Simulation summary

MACE-MPA-0 (machine-learned potential) predicts that RuCoNiAl₆ [P3m1] has a ΔE_f of -0.36 eV atom⁻¹. DFT-r2SCAN predicts that cubic SrRuO₃ [Pm3̄m] has a magnetic moment per atom of 0.43 μB per atom. Experiment gives SrRuO3 (GdFeO3-type orthorhombic perovskite, Pnma) a saturation moment per atom of 0.32 μB (approximate).